Computed values

Formula  Space group  System  Functional  Electron affinity (EA) [eV]
In2AlPSb2 (100)  I-4m2  6.6 Å film  HSE06 hybrid DFT  4.47
TlCuS  P4/nmm  freestanding sheet, 1 layer  r²SCAN+SOC  2.54
CaMgP2Se6  R3  freestanding sheet, 4 layers  MGGAC  3.88
NpI3  Cmcm  sheet, 1 layer  HSE06+D3(BJ)  3.71